LaMn2Si2 (I4/mmm), (101) surface, 7.4 Å film; PBEsol; WF 4.44 eV
Al₂Ti, (010)-oriented film, thickness ≈ 12 Å, Co substituted for the outermost Al; PBE; WF 3.24 eV
NiPdGeSi (Pmm2, orthorhombic), (110) facet, 7.0 Å thick film; PBEsol; WF 4.83 eV
InSbSe₃, neutral Se-site vacancy (next to 4 In and 2 Sb) in a sheet, 20 atoms/cell; PBEsol; WF 4.94 eV